Simulation summary

Compound, Space group, Functional, Surface energy [J/m²]
tungsten aluminum boride(1 1 1), "Cmcm, no. 63", DFT-PBEsol, 2.3